DFT results

* In3AlP2Sb2 (Cmm2, orthorhombic): r2SCAN meta-GGA mean electron effective mass 0.07 electron masses
* RuCo2CuAl4 (C2/m), Ir substituting for Co, 1 in 8: AM05 density of states within about 0.4 eV of the Fermi level 0.406 states/eV per atom